Task: estimate the r2SCAN result for SrPdCuSn2 (I-4m2, tetragonal).
Answer: states at Fermi level with spin-orbit coupling 0.45 per eV per atom

Q: What does r²SCAN+rVV10 give for Ba2Ag3SnSb4 (P-4m2)?
A: The states at Fermi level with spin-orbit coupling is 0.19 per eV per atom.